{"formula": "the reaction Rh(acac)(cod)* → Rh(cod)* + acac* on Rh(111) precovered with 23.5 B per nm²", "case": "1.57 nm² cell, acac: acetylacetonate, cod: 1,5-cyclooctadiene", "xc": "optB88-vdW//rev-vdW-DF2", "remark": "the same calculation in rev-vdW-DF2 missed its lab check on clean surfaces' barriers; the surface itself rearranges; an adsorbed state may be short-lived; the layer has a lower arrangement that the search missed; the barrier may be far too high, as the path may not begin at the reactant's lowest pose; the saddle has no imaginary mode on a rigid slab; the search may have missed a lower arrangement of the layer; DFT didn't follow the whole path; the saddle is mainly another motion than the bond's breaking", "activation barrier relative to the adsorbed reactant [eV]": 0.48}